Calculated properties

RPBE gives Cl diffusion along the Σ7 (321)[-111] symmetric tilt grain boundary in bcc Mo (remark: the same calculation in r2SCAN missed its lab check) an activation energy Q for diffusion parallel to [-111], incl. any defect formation of 0.58 eV, an activation energy Q for diffusion parallel to [1-45], incl. any defect formation of 2.87 eV, an activation energy difference relative to bulk diffusion, along the easiest direction of -2.42 eV and a segregation-corrected activation energy difference, Q_gb + E_seg − Q_bulk (easiest direction) of -4.27 eV. RPBE gives Rh diffusion along the [1-210] symmetric tilt boundary with a (10-11) boundary plane in hcp Ru (remark: the same calculation in r2SCAN missed its lab check) an activation energy Q for diffusion parallel to [1-210], incl. any defect formation of 3.53 eV, an activation energy Q for diffusion parallel to [10-1-2], incl. any defect formation of 4.06 eV, an activation energy difference relative to bulk diffusion, along the easiest direction of -1.27 eV and a segregation-corrected activation energy difference, Q_gb + E_seg − Q_bulk (easiest direction) of -1.30 eV. PBEsol gives Zr diffusion along the Σ3(111)[1-10] symmetric tilt GB in fcc Cu (remark: the same calculation in r2SCAN missed its lab check) an activation energy Q for diffusion parallel to [1-10], incl. any defect formation of 1.62 eV, an activation energy Q for diffusion parallel to [11-2], incl. any defect formation of 1.62 eV, an activation energy difference relative to bulk diffusion, along the easiest direction of -0.05 eV and a segregation-corrected activation energy difference, Q_gb + E_seg − Q_bulk (easiest direction) of 0.00 eV. RPBE gives diffusion of Al along the fcc Rh Σ5 (210)[001] symmetric tilt GB (remark: the same calculation in r2SCAN missed its lab check) an activation energy Q for diffusion parallel to [001], incl. any defect formation of 1.60 eV, an activation energy Q for diffusion parallel to [1-20], incl. any defect formation of 2.08 eV, an activation energy difference relative to bulk diffusion, along the easiest direction of -1.61 eV and a segregation-corrected activation energy difference, Q_gb + E_seg − Q_bulk (easiest direction) of -1.88 eV.